We ran HSE06 on Rh5Ag (Cmmm) and found that its formation enthalpy is 0.2 eV atom⁻¹.
We ran MACE-MPA-0 (machine-learned potential) on Pt4Fe4Ga (I4/mmm) and found that its formation enthalpy is -0.2 eV atom⁻¹.
When ScHfIn4 (F-43m) is calculated with LAK (remark: doubtful: it includes the strain energy of another functional's geometry), the formation enthalpy is 0.0 eV atom⁻¹.
When LaAu2ZnGe (P4/nmm) is calculated with PBEsol, the formation enthalpy is -0.6 eV atom⁻¹.
When Mg2Cd2SeTe3 (Amm2) is calculated with MACE-MPA-0 (machine-learned potential), the formation enthalpy is -0.7 eV atom⁻¹.
We ran PBEsol on Ta2Mo5Co (Pmmm) and found that its formation enthalpy is -0.1 eV atom⁻¹.
When Au3GeS4 (Pmn21) is calculated with r2SCAN, the formation enthalpy is -0.1 eV atom⁻¹.
We ran OFR2 on BaHfSn2O6 (P4mm) and found that its formation enthalpy is -2.4 eV atom⁻¹.
We ran r2SCAN on LaCuAl (P-6m2) and found that its formation enthalpy is -0.3 eV atom⁻¹.
When W3S2Te4 (P3m1) is calculated with r²SCAN+rVV10, the formation enthalpy is -0.3 eV atom⁻¹.
We ran PBEsol on VCr2MgB4 (Pmmm) and found that its formation enthalpy is -0.5 eV atom⁻¹.
We ran PBEsol on Zr4N3 (C2/m) and found that its formation enthalpy is -1.7 eV atom⁻¹.
We ran PBEsol on Cu4GeSb3 (Pm-3m) and found that its formation enthalpy is 0.2 eV atom⁻¹.
We ran PET-OMat-S (machine-learned potential) on Ba2Ca2ZnCd (Amm2) and found that its formation enthalpy is -0.2 eV atom⁻¹.
When KVN2 (Fd-3m) is calculated with PET-OMat-S+D3(BJ) (machine-learned potential), the formation enthalpy is -0.8 eV atom⁻¹.
We ran PBEsol on Rb2SBr4 (I4/mmm) and found that its formation enthalpy is -1.1 eV atom⁻¹.